crystal & space group & case & theory & remark & result \\
\hline
TaWTe4 & P-6m2 & shear strain of +0.75% between the [1-100] and [0001] directions & rev-vdW-DF2 & - & electronic DOS in a window of about ±0.2 eV centered on the Fermi energy 0.545 states/eV per atom; total energy per atom referenced to zero strain 0.087 meV atom⁻¹; shearing stress (τ) 0.139 GPa \\
GaAlNP & Pmm2 & - & r2SCAN meta-GGA & doubtful & electronic DOS in a window of about ±0.2 eV centered on the Fermi energy 0.019 states/eV per atom \\
alpha-Ti & P63/mmc & - & DFT (PBE) & - & electronic DOS in a window of about ±0.2 eV centered on the Fermi energy 1.043 states/eV per atom; Fermi-surface average of v_F 2.801 10⁵ m/s \\
ZrC & P63mc & - & r2SCAN meta-GGA & doubtful & electronic DOS in a window of about ±0.2 eV centered on the Fermi energy 0.052 states/eV per atom \\